Computed values

compound & case & theory & remark & result \\
\hline
oxidative attack of peracetic acid on the Si–Ge bond of SiH2(OH)–Ge(GeH3)3 (a cluster mimicking SiGe) in aqueous medium & stepwise oxidative pathway, 1 M etchant, 3 added explicit waters & LC-ωPBE-D3(BJ)/SMD//B3LYP-D4 & this method missed its lab check; the change with temperature is unreliable; ωB97M-V's barriers for Ge and SiGe are far above those from measured etch rates & log10 of the Eyring rate per bond in s⁻¹ (80 °C, 1 mol/L of etchant) -2.6 \\
aqueous Si–N hydrolysis (cluster: Si(NH2)3-N(CH3)SiH3, model for: SiCN, reagent: H2O, assisting species: H3PO4) & 3 additional explicit water molecules, 1 M etchant, associative mechanism & r2SCAN-D4/SMD//B3LYP-D4 & this method missed its lab check; the change with temperature is unreliable; probably overstates the barrier, as another protonated group would leave first; rough, as its top isn't a saddle; B3LYP-D4 and ωB97M-V disagree, so the saddle may be misplaced; ωB97M-V's Si-N barriers are far below those from measured etch rates & log10 of the Eyring rate per bond in s⁻¹ (80 °C, 1 mol/L of etchant) 2.4; log10 of the Eyring rate per bond in s⁻¹ (160 °C, 1 mol/L of etchant) 4.3 \\
breaking of the silicon–germanium bond of Si(OSiH3)3-GeH3, a cluster mimicking SiGe covered by its native oxide, by the HF2⁻ ion in water & 3 additional explicit water molecules, 1 M etchant, associative mechanism & PBE0-D3(BJ)/SMD//B3LYP-D4 & this method missed its lab check; the change with temperature is unreliable; B3LYP-D4 and ωB97M-V disagree, so the saddle may be misplaced; ωB97M-V's barriers for Ge and SiGe are far above those from measured etch rates & log10 of the Eyring rate per bond in s⁻¹ (80 °C, 1 mol/L of etchant) 1.2 \\
aqueous oxidation of the Si-As bond of SiH2(OH)-AsH2 (a cluster model of arsenic-doped silicon) by HO2⁻ & stepwise oxidative pathway, 1 M etchant, 3 added explicit waters & r2SCAN-D4/SMD//B3LYP-D4 & this method missed its lab check; the change with temperature is unreliable & log10 of the Eyring rate per bond in s⁻¹ (80 °C, 1 mol/L of etchant) 7.1 \\
aqueous cleavage of the Si-C bond of Si(OH)3-C≡CH (a cluster model of a low-k film, as made or after a plasma) by HF & 3 additional explicit water molecules, 1 M etchant, associative mechanism & LC-ωPBE-D3(BJ)/SMD//B3LYP-D4 & this method missed its lab check; the change with temperature is unreliable & log10 of the Eyring rate per bond in s⁻¹ (80 °C, 1 mol/L of etchant) -2.4 \\
Ge-Si bond breaking by H2O in the water-solvated GeH(GeH3)2-SiH3 cluster model of SiGe & microsolvated by 3 additional waters, in pure water, direct adduct-free channel & LC-ωPBE-D3(BJ)/SMD//B3LYP-D4 & this method missed its lab check; the change with temperature is unreliable; ωB97M-V's barriers for Ge and SiGe are far above those from measured etch rates & log10 of the Eyring rate per bond in s⁻¹ (80 °C, in pure water) -20.2; log10 of the Eyring rate per bond in s⁻¹ (160 °C, in pure water) -15.4 \\
aqueous oxidation of the Si-H bond of SiH(SiH3)2-H (a cluster model of silicon) by H2O2 with H3O⁺ & 3 extra explicit H2O, preassociated etchant at 1 mol/L, concerted oxidation & DLPNO-CCSD(T)/CBS//B3LYP-D4 plus ωB97M-V/SMD solvation & this method missed its lab check; the change with temperature is unreliable & log10 of the Eyring rate per bond in s⁻¹ (80 °C, 1 mol/L of preassociated etchant) -8.0 \\
Si–Si bond cleavage by aqueous OH⁻ at the (100)-like Si(OH)2-Si edge site of the H-terminated Si10 cage cluster & 3 additional explicit water molecules, 1 M etchant, associative mechanism & LC-ωPBE-D3(BJ)/SMD//B3LYP-D4 & this method missed its lab check; the change with temperature is unreliable & log10 of the Eyring rate per bond in s⁻¹ (80 °C, 1 mol/L of etchant) 2.9 \\
splitting of the silicon–nitrogen bond of Si(OH)2-NH in the Si(OH)2NH(SiH2NH) ring, a molecular model of silicon nitride, on reaction with OH⁻ in water & 3 additional explicit water molecules, 1 M etchant, associative mechanism & PBE0-D3(BJ)/SMD//B3LYP-D4 & this method missed its lab check; the change with temperature is unreliable; ωB97M-V's Si-N barriers are far below those from measured etch rates & log10 of the Eyring rate per bond in s⁻¹ (80 °C, 1 mol/L of etchant) 4.9 \\
aqueous Si–O scission in a Si(OH)2F-OSi(OH)3 cluster used to model SiO2 (H2O as the attacking species, H2PO4⁻ as the assisting anion) & 3 additional explicit water molecules, 1 M etchant, associative mechanism & PBE0-D3(BJ)/SMD//B3LYP-D4 & this method missed its lab check; the change with temperature is unreliable & log10 of the Eyring rate per bond in s⁻¹ (80 °C, 1 mol/L of etchant) 3.0; log10 of the Eyring rate per bond in s⁻¹ (160 °C, 1 mol/L of etchant) 4.5 \\
Si–C cleavage reaction of Si(OH)3-CH2SiH3 (a cluster modeling SiC or SiCO) with HF in water & no further explicit waters, etchant at 1 mol/L, associative path & DLPNO-CCSD(T)/CBS//B3LYP-D4 plus ωB97M-V/SMD solvation & this method missed its lab check; the change with temperature is unreliable & log10 of the Eyring rate per bond in s⁻¹ (80 °C, 1 mol/L of etchant) -12.8 \\
Si(CH3)(OH)2–OSi(OH)3 + F⁻(aq) (Si–O cleavage, low-k OSG cluster model) & 3 additional explicit water molecules, 1 M etchant, associative mechanism & ωB97M-V/C-PCM//B3LYP-D4 & this method missed its lab check; the change with temperature is unreliable & log10 of the Eyring rate per bond in s⁻¹ (80 °C, 1 mol/L of etchant) 2.5 \\